First-principles data

| formula | case | functional | remark | smallest-magnitude principal component of the molybdenum-95 hyperfine interaction [MHz] | ⁹⁵Mo hyperfine A-tensor eigenvalue with the middle absolute value [MHz] | largest-magnitude principal value of the ⁹⁵Mo hyperfine tensor [MHz] | core-polarisation component of the molybdenum-95 isotropic hyperfine interaction [MHz] |
|---|---|---|---|---|---|---|---|
| argutite (germanium(IV) oxide) | substitutional Mo impurity at the Ge site ($\mathrm{Mo_{Ge}}$), charge 0, spin 1, about D2h symmetry, nucleus: Mo with 6 O at 1.97 to 1.99 Å, part of the defect and with the most spin | HSE06 | transition-metal guests' couplings missed their lab check; the orbital term is left out, and may be large | 47.2 | 88.5 | 90.9 | 17.7 |